1. tetragonal RhSbO$_{4}$ (space group I4$_{1}$md, #109): HSE06 calculated band gap 2.0 eV
2. Tl3TaO4 (space group Imm2): DD-r²SCANH with spin-orbit coupling calculated band gap 4.2 eV
3. monoclinic Be$_{3}$HCl$_{5}$ (space group C2/m, #12): HSE06 calculated band gap 7.5 eV
4. trigonal Ag$_{2}$O (space group P3$_{1}$21, #152): GGA-PBE calculated band gap 0.0 eV; vs observed: Ag2O (Pn-3m): band gap = 1.2 eV
5. orthorhombic TlAgSe (space group Pnma, #62): HSEsol calculated band gap 1.0 eV
6. hexagonal LiSr$_{2}$AuP$_{2}$ (space group P$\bar{6}$m2, #187): HSE06 calculated band gap 0.0 eV
7. LiI (space group P3m1): HSE06 calculated band gap 4.2 eV; vs observed: LiI (NaCl structure, Fm-3m): band gap = 6.1 eV
8. tetragonal Na$_{4}$HgCd$_{2}$Ga (space group P$\bar{4}$m2, #115), no spin: r²SCAN calculated band gap 0.0 eV
9. Lu3AuO6 (space group C2/m): r²SCAN calculated band gap 1.9 eV
10. orthorhombic Ta$_{2}$IrB$_{2}$ (space group Pnnm, #58), no spin: GGA-PBE calculated band gap 0.0 eV
11. Li2GaAlTe4 (space group I-4): HSE06 calculated band gap 2.5 eV
12. orthorhombic HgZnF$_{4}$ (space group Cmmm, #65): r²SCAN calculated band gap 1.9 eV
13. RbGaO2 (space group C2/c): r²SCAN calculated band gap 3.5 eV
14. NaTaO3 (space group R-3): HSE06 calculated band gap 6.4 eV; vs observed: NaTaO3 (perovskite, Pnma): band gap = 4.0 eV (powder, solid-state synthesis at 850 °C)
15. Rb2SiTe2S (space group C2/m): HSE06 calculated band gap 1.7 eV
16. Li7N2Cl (space group Cmmm): r²SCANh calculated band gap 3.0 eV